Simulation summary

A (010) film of zirconia (ca. 8 Å thick) was studied in DFT-PBE, where its lattice parameter along the a axis equals 5.175 Å, its cell length b equals 5.361 Å, its average nearest-neighbor distance equals 2.029 Å and its separation of the outermost nuclei along the surface normal equals 6.868 Å.
Within DFT-r2SCAN, W6Mo [C2/m] is found to have a lattice parameter along the a axis of 18.20 Å, a cell length b of 4.475 Å and a cell parameter along the c axis of 2.743 Å.